| Compound | Case | Method | Remark | Harmonic wavenumber of the lowest mode in the band [cm-1] | Highest harmonic frequency in the band [cm-1] |
|---|---|---|---|---|---|
| α-cristobalite SiO2(101) with 4.9 single silanols per nm² | band of the umbrella of CH3 bonded to Si (3 modes per cell) at the reacting site before the step O-SiMe3* + BCl3 → O-BCl2* + SiMe3Cl (earlier: SiMe3(NMe2) binds at O-H and loses NMe2 as HNMe2), 1.6 nm² cell | r2SCAN+rVV10 | such values missed their lab check in r2SCAN+rVV10 | 1268 | 1279 |